Within RPBE//rev-vdW-DF2, *N<sub>2</sub>H<sub>4</sub> → *NH<sub>2</sub>NH + *H on CO*-precovered Rh(111), 9.9 CO* nm⁻² (1.01 nm² of surface per periodic cell) (remark: not checked against measurements) is found to have a reaction energy with each species adsorbed separately of 0.28 eV.

Within transition-state theory on rev-vdW-DF2//r2SCAN+rVV10, the reaction O-H* + O-Sn(OH)3* → (O)2Sn(OH)2* + H2O (condensation; following O-H* + SnCl4 → O-SnCl3* + HCl and then O-SnCl3* + H2O → O-SnCl2(OH)* + HCl and then O-SnCl2(OH)* + H2O → O-SnCl(OH)2* + HCl and then O-SnCl(OH)2* + H2O → O-Sn(OH)3* + HCl; the grafted Sn is bonded to one O and one OH of the surface) on amorphous SiO2 with 4.1 OH per nm² (1.45 nm² cell) (remark: not checked against measurements; one patch of a glass that a learned potential made; the products lie above the transition state) is found to have a log₁₀(k/s⁻¹) for barrier crossing at 100 °C of 10.1, a log₁₀(k/s⁻¹) for barrier crossing at 200 °C of 10.6, a log₁₀(k/s⁻¹) for barrier crossing at 300 °C of 10.9 and a log₁₀(k/s⁻¹) for barrier crossing at 400 °C of 11.1.

Within RPBE//rev-vdW-DF2, the surface reaction Si<sub>2</sub>Cl<sub>6</sub>* → SiCl<sub>2</sub>SiCl<sub>3</sub>* + Cl* over PtSi(011), Si-terminated, axes b < a < c, with a preadsorbed Pt density of 17.7 per nm² (1.58 nm² of surface per periodic cell) is found to have an apparent activation energy relative to the gas-phase reactant of 0.92 eV.

the reaction Al(N(CH3)2)2Cl* → Al(N(CH3)2)2* + Cl* on Al/Cu-terminated θ-CuAl2(101) was studied in r2SCAN+rVV10//rev-vdW-DF2 (remark: this method puts whole depositions too far uphill), where its reaction energy with each species adsorbed separately equals 0.44 eV.

Within r2SCAN+rVV10, one N2 molecule in amorphous La<sub>2</sub>Si<sub>2</sub>O<sub>7</sub> network (guest in the most stable position of one cell, its centre 1.54 Å from the nearest atom of the empty glass, nearest guest–host pair N–La at 2.73 Å) (remark: not checked against measurements; a learned potential made the glass; bonds of the glass change) is found to have a dissolution energy (referenced to the free gas, negative if favorable) of 0.36 eV and a solution-energy zero-point correction ΔE<sub>ZPE</sub> of 0.06 eV.

An In atom (with a share of the trapped electrons; neighbours O at 2.07, 2.12 and 2.35 Å; nearest metal Zn at 2.63 Å; 3.38 Å from the defect) at interstitial H (charge -1; as a hydroxyl; nearest metals Zn at 2.4 Å, Zn at 2.5 Å, Zn at 2.6 Å, Zn at 2.8 Å and In at 3.3 Å) in amorphous indium-zinc oxide (1:1 In:Zn) was studied in r2SCAN (remark: a learned potential made the glass; it may ionize in a larger cell; metals trap two of the electrons, and in HSE06 such forms are almost never as stable as charge +1), where its Δn<sub>s</sub> in the atomic sphere relative to the same atom without the defect equals 0.18.

Cu incorporated on the Ge sublattice (Cu<sub>Ge</sub>) in rutile GeO<sub>2</sub> (P4<sub>2</sub>/mnm) (charge 0, spin 3/2, about Cs symmetry, nucleus: Cu with 6 O at 1.90 to 1.98 Å, part of the defect and with the most spin) was studied in DD-PBE0 on HSE06 geometries (remark: transition-metal guests' couplings missed their lab check; much of the isotropic part may be the PAW potential's error; the orbital term is left out, and may be large), where its copper-63 isotropic hyperfine parameter equals -198 MHz.

tetragonal (P42/nmc) ZrO2 with Be on 3.12% of the cation sites and compensating vacancies on 1.56% of the O sites (clamped to the polar phase's (001) plane at 0% biaxial strain, in its own lowest orientation, one quasi-random Zr31BeO63 cell) was studied in LDA (remark: the same calculation in r2SCAN+rVV10 missed its lab check), where its total energy relative to the ferroelectric orthorhombic (Pca2_1) film equals -9.9 meV per formula unit.

An ordered monolayer of the carboxylic acid C7H6O2 (R-COOH → RCOO* + ½ H2, R = phenyl) on bare Ir(111) surface was studied in r2SCAN+rVV10 on rev-vdW-DF2 geometries (remark: this kind of calculation missed its lab check), where its surface coverage that minimizes the energy per molecule (out of 3.93, 4.49 and 5.24) equals 3.93 molecules/nm².

Within LAK on r2SCAN geometries, an O vacancy with one H 3.6 Å away (charge 0; as H on metal; the missing O was bonded to 2 In and 2 Zn; the metals nearest to the vacant site are In at 1.9 Å, In at 2.2 Å, Zn at 2.3 Å, Zn at 2.5 Å and In at 3.5 Å) in amorphous In-Ga-Zn oxide (In:Ga:Zn = 1:1:4) (remark: not checked against measurements; a learned potential made the glass; it may ionize in a larger cell; this form is never the stable one in HSE06) is found to have a standard deviation of the full EPR spectrum due to In, Ga and H hyperfine splittings of 264.7 mT, an overall ESR hyperfine broadening from In, Ga and H nuclei (standard deviation σ, single dominant nucleus excluded) of 97.6 mT and a participation ratio (PR) of the spin density as a fraction of a roughly 160-atom cell of 0.056.

Within rev-vdW-DF2//r2SCAN+rVV10, the reaction In(CF3COO)2* + F* → In vacancy + InF(CF3COO)2(g) at a top In atom (originally bonded to 6 F) on InF<sub>3</sub> surface with (01-12) orientation (simulation cell with a 1.17 nm² cross-section parallel to the surface) (remark: not checked against measurements; a state may be metastable) is found to have a desorption energy of the volatile etch product of 4.03 eV.

Within RPBE//r2SCAN+rVV10, the reaction In(CH3)2* → InCH3* + CH3* (decomposition of an adsorbed fragment; the group's CH3 moves to a surface As atom that is bonded to its site, and its In atom bonds to a surface As atom that is two bonds from its site) at a threefold atom at the trench's edge and the dimer atom that it bears (Ga-CH3 and As-In(CH3)2) on β2 phase of the otherwise clean GaAs(001)-(2×4) surface (cell cross-section 2.55 nm² parallel to the surface) (remark: r2SCAN+rVV10 missed its lab check on barriers; other bonds change too; the saddle covers only part of the step; the surface rearranged as it relaxed) is found to have an activation energy of 1.97 eV.

The Be–P complex (Be<sub>In</sub>–P<sub>In</sub>) in InP (Cs-symmetric defect, net charge -1) was studied in RPBE at r2SCAN's lattice (remark: further local modes may be missing; the cell may be too small), where its average distance between the defect Be and its 4 neighbouring P atoms in a supercell of 64 lattice sites sampled at a single k-point equals 2.219 Å and its interatomic distance d_P–P from the defect P, averaged over 3 adjacent P atoms (single-k-point calculation, 64-site supercell) equals 2.346 Å.

An In atom (neighbours O at 2.08, 2.14, 2.15 and 2.18 Å; H at 1.87 Å; nearest metal In at 3.10 Å; 1.87 Å from the defect) at an O vacancy holding two H (charge 0; as two H on metals; the missing O was bonded to 2 In and 2 Zn; nearest metals In at 2.1 Å, Zn at 2.2 Å, Zn at 2.4 Å, In at 2.8 Å and Zn at 3.0 Å) in amorphous In-Zn oxide (In:Zn = 1:2) was studied in LAK on r2SCAN geometries (remark: such values missed their lab check, which had only other elements; a learned potential made the glass; includes a lasting rearrangement of the glass), where its ¹¹⁵In quadrupolar coupling constant C_Q equals 259 MHz and its EFG asymmetry parameter η equals 0.21.

Ag incorporated on the Ga sublattice (Ag<sub>Ga</sub>) in GaN (charge -2, atom: N with 3 Ga at 1.86 to 1.87 Å and 1 Ag at 2.26 Å, 2.3 Å from the defect) was studied in r2SCAN, where its QTAIM atomic charge of N in the ground state equals -1.58 e and its change in N Bader charge relative to the perfect crystal equals 0.03 e.

The etch reaction CuCl(s) + HBr(g) → CuBr(g) + HCl(g) of CuCl bulk phase (F-43m) was studied in HSE06-D3(BJ)//r2SCAN+rVV10 (remark: only r2SCAN+rVV10 has a lab check's verdict), where its energy of the overall reaction per atom removed equals 2.32 eV.